Computed values

monoclinic CdTe2O5 in C2/c by r²SCANh => computed smallest direct gap 3.547 eV
TaCo7 in Fm-3m by PET-OMat-S (machine-learned potential) => volume 12 Å³ per atom
VMo5Ge2 in P-4m2 by TM => density of states within about 0.2 eV of the Fermi level 0.504 states/eV per atom
tetragonal Ba5AgZn4 in P4/mmm by GAM => density of states within about 0.2 eV of the Fermi level 0.957 states/eV per atom
In2B2NAs3 in Amm2, at 6 GPa by DFT (r2SCAN) => longest distance from N to its first shell of neighbours 1.491 Å, change in volume -9.391 %
FeCoNi2B4 in Pm, +3% uniaxial strain along [100], other dimensions held by DFT (LDA) => density of states within about 0.2 eV of the Fermi level 0.470 states/eV per atom
monoclinic AgAlSeSO8 in C2/m, C2/m order with 100% unlike pairs by DFT (r2SCAN) => computed band gap 2.7 eV
Zn7Al in Fm-3m by SG4 => density of states within about 0.2 eV of the Fermi level 0.277 states/eV per atom, shear modulus (Hill average) 31.56 GPa, Young's modulus (Hill average) 84.50 GPa, elastic constant C11 150.8 GPa, elastic constant C12 55.54 GPa, elastic constant C44 23.81 GPa
monoclinic Ba4SiCl4 in C2/m by DFT (r2SCAN) (remark: doubtful: it includes the strain energy of another functional's geometry) => energy of formation -2.1 eV per atom
trigonal MgZnMo2N4 in P-3m1, -3.6% uniaxial strain along [0001], other dimensions held by DFT (r2SCAN) => mean electron mass 0.52 electron masses
BaSrPb2S4 in P2/m, on the lattice of BaSrPb2Se4 by WC => computed smallest direct gap 1.609 eV
monoclinic SrMg2Ti2O7 in Cm, Cm order with 50% unlike pairs by rigid-ion Morse (force field) => volume 12 Å³ per atom